Formula & Case & Functional & Remark & Result \\
\hline
perovskite BaSnO3 & (001) film at +2% biaxial strain, space group Fmmm, pseudocubic axes a ≤ b & GGA-PBEsol & the same calculation in r2SCAN+rVV10 missed its lab check; its symmetry isn't settled; r2SCAN+rVV10 missed a lab check of how strain shifts anatase's soft mode & wavenumber of the soft transverse optical phonon polarised along a 122 cm^-1; frequency of the b-polarised soft phonon 117 cm^-1; frequency of the soft mode polarized along c 117 cm^-1 \\
anatase-phase TiO$_2$ with 1 Bi substituted for Ti and 1 H inserted interstitially in a cell of 8 formula units & lowest arrangement found, stress-free, space group P1, the ideal anatase cell's axes a ≤ b & r²SCAN+rVV10 & this method missed its lab check; the cell is polar, so this may be a frozen ferroelectric's response & wavenumber of the soft transverse optical phonon polarised along a 229 cm^-1; frequency of the b-polarised soft phonon 99 cm^-1; frequency of the soft mode polarized along c 313 cm^-1; a-axis soft-mode contribution normalized to the a-axis ionic dielectric constant 0.12; fractional soft-mode contribution to ε$_{ion}$ along b 0.28; soft-mode fraction of the ionic dielectric constant along c 0.10 \\
Al-doped rutile TiO$_2$ with 2 Al replacing Ti and 1 O vacancy per 16 formula units & lowest arrangement found, (001) film at +1% biaxial strain, space group Cm, the ideal rutile cell's axes a ≤ b & GGA-PBEsol & the same calculation in r2SCAN+rVV10 missed its lab check; the rutile cell can't hold a distortion that may lower it; functionals disagree on whether it's polar; the cell is polar, so this may be a frozen ferroelectric's response; r2SCAN+rVV10 missed a lab check of how strain shifts anatase's soft mode; undoped rutile TiO2 comes out much too soft & wavenumber of the soft transverse optical phonon polarised along a 60 cm^-1; frequency of the b-polarised soft phonon 60 cm^-1; frequency of the soft mode polarized along c 92 cm^-1; a-axis soft-mode contribution normalized to the a-axis ionic dielectric constant 0.62; fractional soft-mode contribution to ε$_{ion}$ along b 0.62; soft-mode fraction of the ionic dielectric constant along c 0.39 \\
Al-doped rutile TiO$_2$ with 2 Al replacing Ti and 1 O vacancy per 8 formula units & lowest arrangement found, stress-free, space group Cm, the ideal rutile cell's axes a ≤ b & r²SCAN+rVV10 & this method missed its lab check; a lower form of the rutile cell exists; undoped rutile TiO2 comes out much too soft & wavenumber of the soft transverse optical phonon polarised along a 275 cm^-1; frequency of the b-polarised soft phonon 275 cm^-1; frequency of the soft mode polarized along c 131 cm^-1; a-axis soft-mode contribution normalized to the a-axis ionic dielectric constant 0.15; fractional soft-mode contribution to ε$_{ion}$ along b 0.15; soft-mode fraction of the ionic dielectric constant along c 0.22 \\
perovskite PbTiO3 & (001) film at -3% biaxial strain, space group P4mm, pseudocubic axes a ≤ b & r²SCAN+rVV10 & this method missed its lab check; functionals give different forms of the perovskite cell; the cell is polar, so this may be a frozen ferroelectric's response; r2SCAN+rVV10 missed a lab check of how strain shifts anatase's soft mode & wavenumber of the soft transverse optical phonon polarised along a 96 cm^-1; frequency of the b-polarised soft phonon 96 cm^-1; frequency of the soft mode polarized along c 158 cm^-1; a-axis soft-mode contribution normalized to the a-axis ionic dielectric constant 0.56; fractional soft-mode contribution to ε$_{ion}$ along b 0.56; soft-mode fraction of the ionic dielectric constant along c 0.60 \\
anatase TiO2 with 2 Gd for Ti and 1 O vacancy in 16 formula units & lowest arrangement found, stress-free, space group P1, the ideal anatase cell's axes a ≤ b & r²SCAN+rVV10 & this method missed its lab check; the anatase cell is probably only metastable; the cell is polar, so this may be a frozen ferroelectric's response & wavenumber of the soft transverse optical phonon polarised along a 261 cm^-1; frequency of the b-polarised soft phonon 246 cm^-1; frequency of the soft mode polarized along c 348 cm^-1; a-axis soft-mode contribution normalized to the a-axis ionic dielectric constant 0.21; fractional soft-mode contribution to ε$_{ion}$ along b 0.18; soft-mode fraction of the ionic dielectric constant along c 0.18 \\